Within vdW-DF2, the (11-20) face of ordered Cd0.8Zn0.2S0.2Te0.8 (R3m) (4.4 Å thick film) is found to have a CBM depth below vacuum of 3.98 eV.
Within r2SCAN, the (11-20) surface of KLuO2 (P63/mmc) (8.4 Å film) is found to have a CBM depth below vacuum of 0.91 eV.
The (100) face of Mg2N2Zn (C2/m) (9.3 Å thick film) was studied in PBEsol, where its CBM depth below vacuum equals 3.71 eV.
In the lab, SnO (P4/nmm) shows an electron affinity of 3.8 eV (printed film about 4 nm thick, UPS). Within r2SCAN, the (010) face of stannous oxide (P2_12_12_1) (8.2 Å thick film) is found to have a CBM depth below vacuum of 3.55 eV.
The (11-20) face of ordered Mg0.2Hg0.4Zn0.4Te (R3m) (6.7 Å thick film) was studied in HSE06, where its CBM depth below vacuum equals 3.60 eV.
Within HSE06, the (110) surface of FeAs4 (C2/m) (10.5 Å film) is found to have a CBM depth below vacuum of 4.58 eV.
Within HLE16, a freestanding sheet of Br2O2Pb4S (C2/m) (2L) is found to have a CBM depth below vacuum of 4.00 eV.
Within PBEsol, the (010) face of ordered In0.5Ga0.5As0.5Sb0.5 (Cm) (6.5 Å thick film) is found to have a CBM depth below vacuum of 4.65 eV.
The (010) surface of Y4AlCl5 (C2/m) (3.7 Å film) was studied in PBEsol, where its CBM depth below vacuum equals 3.00 eV.
The (001) face of AuCsSSe2 (C2/c) (14.1 Å thick film) was studied in r2SCAN+D3(BJ)+SOC, where its CBM depth below vacuum equals 3.17 eV.
The (010) surface of LiSeAsS (Cm) (10.6 Å film) was studied in r2SCAN, where its CBM depth below vacuum equals 4.15 eV.
Within SOGGA, the (010) face of CdCu2Se3SiTe (Cm) (8.2 Å thick film) is found to have a CBM depth below vacuum of 3.90 eV.